Computed values

According to r2SCAN meta-GGA, an O atom (bonded to 1 In and 2 Ga; 3.97 Å from the defect) at interstitial H (charge -1; as H on metal; nearest metals In at 1.8 Å, Zn at 2.1 Å, In at 2.8 Å, Ga at 3.1 Å and Zn at 3.3 Å) in amorphous InGaZnO4 (cooled at 270 K/ps) (remark: such values missed their lab check; a learned potential made the glass; usually not the lowest form at this charge; includes a lasting rearrangement of the glass) has a NQCC C_Q for ¹⁷O of 5.10 MHz and an EFG tensor asymmetry of 0.66.